DFT results

When the reaction SiH2F* → SiH2* + F* on Ru(0001) is calculated with rev-vdW-DF2 (remark: not checked against measurements), the reaction energy (each species adsorbed separately) is 1.09 eV.

We ran DD-PBE0 on HSE06 geometries on an interstitial H atom in aluminum nitride (AlN) (charge 0, spin 1/2, about C3v symmetry, nucleus: Al with 4 N at 1.89 to 1.90 Å, 2.45 Å from the atom with the most spin, mean of 3 alike) (remark: this charge is never the stable one) and found that its quadrupole coupling eQVzz/h of ²⁷Al is 1.35 MHz and its net spin on the atom (in its Voronoi cell) is -0.001 electrons.

When the gas-phase reaction Rh(CH2CHCH2)(CO)2 → Rh(CH2CHCH2)(CO) + CO is calculated with a collision-limit estimate on r2SCAN-D4//PBE0-D3(BJ) with Lindemann falloff (remark: not checked against measurements), the log10 of an upper bound on the rate constant in s⁻¹ (300 °C, in 100 Pa of N2) is -1.3.

We ran HSE06 ΔSCF on r2SCAN+rVV10 geometries on a Si atom (in C2H7OSi; bonded to O and 2 C, and to O of the surface) of reacted SiMe3(OH) (split into C2H7OSi (on Al and O) and CH3 (on Al)) on pristine (0001) facet of α-phase Al2O3 (coverage 0.73 × 10¹⁴ cm⁻²) (remark: its lab check passed, but had no case like this; other products may be lower) and found that its core-level Si 2p3/2 binding energy (from the vacuum level of the adsorbate-free surface, calibrated to one measured line) is 107.40 eV.

When the gas-phase dissociation HfCl3(SMe)⁻ → HfCl2(SMe)⁻ + Cl is calculated with ωB97M-V//ωB97X-D3(BJ) (remark: not checked against measurements; a ground state's spin is unsure), the dissociation energy at 0 K is 5.25 eV.

We ran rev-vdW-DF2 on the reaction MoO* → Mo* + O* on Mo(110) precovered with 10.7 O per nm² (in-plane cell area 1.12 nm²) (remark: the layer has a lower arrangement that the search missed; the saddle has no imaginary mode on a rigid slab; the layer rearranges into a higher form than its reference, and a lower one may exist) and found that its Mo-O distance in the transition state (breaking bond) is 2.82 Å, its net Bader charge on the adsorbate in the transition state is -0.82 e and its zero-point correction to the forward barrier is -0.02 eV.

We ran optB88-vdW//r2SCAN+rVV10 on the reaction O-H* + Ru(tmm)(CO)3 → O-Ru(CO)3(tmm·H)* (Ru(tmm)(CO)3 = tricarbonyl(trimethylenemethane)ruthenium) on amorphous HfO2 with 6.7 OH per nm² (1.19 nm² cell) (remark: r2SCAN+rVV10 missed its lab check on barriers; one patch of a glass that a learned potential made) and found that its activation barrier (from the adsorbed state) is 1.20 eV and its transition-state energy (relative to the separated reactants) is 0.26 eV.

When WF6 on hydroxylated wz-ZnO(0001) with 5.6 nm⁻² bridging OH (molecularly adsorbed at 0.92 per nm²) is calculated with r2SCAN+rVV10 (remark: the slab has an unscreened polarization field; a bond of the surface opens), the deformation energy of the surface is 3.77 eV, the deformation energy of the adsorbate is 4.69 eV, the interaction energy of the deformed adsorbate and surface is -11.60 eV and the nonlocal dispersion term of the adsorption energy is -0.34 eV.

When the reaction C2H2(g) → C2H2* (addition to dangling bonds; one C atom bonds to each site) at two neighbouring top atoms (bare Si and bare Si) on 4H-SiC(0001) with H on all other sites (A = 0.98 nm² per surface cell) is calculated with r2SCAN+rVV10 (remark: this method missed its lab check on barriers; a spin crossing wasn't calculated; no saddle was found), the activation barrier (from the start of the path) is 0.00 eV.

We ran transition-state theory on rev-vdW-DF2//r2SCAN+rVV10 (no better than guessing on published processes) on the initial uptake of tetrakis(dimethylamido)hafnium after the inhibitor benzotriazole (100 Pa; a full layer wherever it stays) on clean W(110) vs. a-Si3N4, σ(NH2) = 4.3 nm⁻², σ(NH) = 4.3 nm⁻² (under 10 Pa of precursor) (remark: this method missed its lab check on sticking probabilities; first steps on ideal surfaces, not a film's selectivity; one patch of a glass that a learned potential made; the limits are for a further step that takes 1 s or no time; the slab has a lower form; this approach missed its lab check on selectivity; uptake on Si3N4 may be too low; uptake on W(110) may be too high) and found that its lower limit of log10 of the uptake rate on W(110) over that on Si3N4 (150 °C) is 41.7, its lower limit of log10 of the uptake rate on W(110) over that on Si3N4 (250 °C) is 33.7, its lower limit of log10 of the uptake rate on W(110) over that on Si3N4 (350 °C) is 28.3, its upper limit of log10 of the uptake rate on W(110) over that on Si3N4 (150 °C) is 52.6, its upper limit of log10 of the uptake rate on W(110) over that on Si3N4 (250 °C) is 42.5 and its upper limit of log10 of the uptake rate on W(110) over that on Si3N4 (350 °C) is 35.7.

When wurtzite AlN with Zn on 8.33% of the cation sites and Ti on 8.33% of the cation sites (stress-free, one quasi-random Al40Zn4Ti4N48 cell) is calculated with DFT-LDA (remark: the same calculation in r2SCAN+rVV10 missed its lab check), the optical permittivity perpendicular to c is 5.04 and the optical permittivity along c is 5.51.

When an In atom (bonded to 5 O; 2.54 Å from the defect) at interstitial H (charge +1; as a hydroxyl; nearest metals In at 2.5 Å, In at 2.7 Å, Ga at 2.7 Å, In at 2.8 Å and In at 2.9 Å) in amorphous In-Ga-Zn-O (In:Ga:Zn = 10:1:1) is calculated with LAK on r2SCAN geometries (remark: such values missed their lab check, which had only other elements; a learned potential made the glass; includes a lasting rearrangement of the glass), the quadrupole coupling C_Q of ¹¹⁵In is 260 MHz.

When Al(N(CH3)2)2Br* → Al(N(CH3)2)Br* + N(CH3)2* on the Al-terminated Al3Ti(110) surface is calculated with rev-vdW-DF2 (remark: this method missed its lab check), the activation barrier from the adsorbed reactant is 0.84 eV and the energy of the transition state relative to the gas-phase reactant is -2.02 eV.

We ran r2SCAN with HSE06 band edges on Sn replacing Zr in polar orthorhombic ZrO2 and found that its zero phonon line (hole capture at charge -2) is 4.12 eV, its relaxation energy (hole capture at charge -2) is 1.06 eV, its mean phonon energy (hole capture at charge -2) is 61 meV, its lower bound on the Huang Rhys factor (hole capture at charge -2) is 17.3, its classical barrier to nonradiative capture (hole capture at charge -2) is 2.22 eV and its emission width at 300 K (hole capture at charge -2) is 0.66 eV.

When Ge-doped polar orthorhombic Hf0.5Zr0.5O2 (Pca2₁) with Ge on 6.25% of cation sites (single-domain (001) epitaxial film at -3% in-plane biaxial strain, single Hf15Zr15Ge2O64 SQS, 1 ∥ long axis, 3 ∥ polarization defined relative to the fluorite phase) is calculated with r2SCAN+rVV10, the clamped-ion elastic constant C33 is 448 GPa.

We ran PBE0-D3(BJ) on gaseous Cd(NMe2) and found that its dipole moment is 1.20 D, its HOMO energy is -5.45 eV, its computed HOMO-LUMO gap is 2.75 eV, its zero-point energy is 208.0 kJ/mol, its standard entropy at 298 K is 344 J/(mol K) and its harmonic wavenumber of the strongest infrared band is 2963 cm-1.

When the reaction Mo(MeCp)(CO)2(NO) → O* + C8H7MoNO2* (Mo(MeCp)(CO)2(NO) = dicarbonyl(methylcyclopentadienyl)(nitrosyl)molybdenum) at a full inhibitor layer of acetylacetone (enol) (bound by Hacac → C5H7O2* + ½ H2; 2.7 per nm²) on clean (110) facet of W (1.48 nm² surface unit cell, gas-phase pressure of 10 Pa) is calculated with transition-state theory on rev-vdW-DF2//r2SCAN+rVV10 (remark: not checked against measurements; a spectator ligand has slipped on or left its metal; from a constrained structure, not a true saddle; the top may be a constrained point on the way into the layer; with estimated vibrations), the log10 of the net rate per site in s⁻¹, ignoring competing reactions (150 °C) is -10.4, the log10 of the net rate per site in s⁻¹, ignoring competing reactions (250 °C) is -9.4 and the log10 of the net rate per site in s⁻¹, ignoring competing reactions (350 °C) is -9.1.

When gaseous MoHBr3 is calculated with ωB97M(2)//PBE0-D3(BJ), the energy of the broken-symmetry singlet relative to the triplet is 34.1 kJ/mol.

We ran HSE06 on r2SCAN geometries on an O atom (neighbours Ga at 1.91 Å (which has 5 O), In at 2.23 Å (6 O), In at 2.47 Å (6 O), In at 2.50 Å (6 O), In at 2.52 Å (5 O); 2.79 Å from the defect) at interstitial H (charge -1; as H on metal; nearest metals In at 1.8 Å, In at 2.2 Å, Ga at 2.3 Å, In at 2.6 Å and Ga at 3.5 Å) in a-InGaO (In:Ga = 2:1) (remark: such values missed their lab check; a learned potential made the glass; usually not the lowest form at this charge) and found that its quadrupole coupling C_Q of ¹⁷O is -3.29 MHz and its field-gradient asymmetry η is 0.87.

When B on Ga's site next to interstitial Ga in wurtzite GaN (space group P63mc) (charge +1) is calculated with r2SCAN meta-GGA, the Bader charge of N (one atom 1.3 Å from the defect's centre) is -2.00 e, the Bader charge of Ga (one atom 1.9 Å from the defect's centre) is 1.43 e, the Bader charge of Ga (mean over 2 atoms 2.4 Å from the defect's centre) is 1.60 e, the Bader charge of Ga (one atom 2.5 Å from the defect's centre) is 1.62 e, the Bader charge of N (mean over 3 atoms 3.0 Å from the defect's centre) is -1.60 e and the Bader charge of N (one atom 3.1 Å from the defect's centre) is -1.60 e.

We ran CCSD(T)//ωB97X-D3(BJ) on the gas-phase ion-pair dissociation e⁻ + VBr3 → VBr2⁺ + Br⁻ + e⁻ (remark: not checked against measurements; some of this molecule's thresholds have a large triples correction) and found that its thermochemical threshold energy at 0 K is 8.44 eV.

We ran rev-vdW-DF2 on CO2 adsorbed on Rh(111) with a precoverage of 9.9 CO nm⁻² (in-plane cell area 1.01 nm²) and found that its net Bader charge on the adsorbate is 0.00 e, its work function change on adsorption is -0.10 eV and its highest harmonic wavenumber of the adsorbate is 2359 cm-1.

We ran r2SCAN meta-GGA on substitutional F on the O site in amorphous In-Zn-O (In:Zn = 1:5) (O site initially coordinated by four Zn (1.96, 1.99, 2.01, 2.09 Å), Fermi level at the CBM, chemical potentials from ½F2 and ½O2) (remark: a learned potential made the glass; not checked against measurements; one site in one model; in a larger cell the conduction band may take its electrons; includes a lasting rearrangement of the glass) and found that its formation energy (charge -1) is 1.04 eV.

When an O atom (bonded to 2 In and 3 Zn; to 2 In and 2 Zn without the defect; 3.31 Å from the defect) at interstitial H (charge +1; as a hydroxyl; nearest metals Zn at 2.2 Å, Zn at 2.4 Å, Zn at 2.5 Å, Ga at 2.5 Å and In at 2.7 Å) in amorphous In-Ga-Zn-O (In:Ga:Zn = 1:1:2) is calculated with LAK on r2SCAN geometries (remark: such values missed their lab check; a learned potential made the glass), the quadrupole coupling C_Q of ¹⁷O is 1.79 MHz.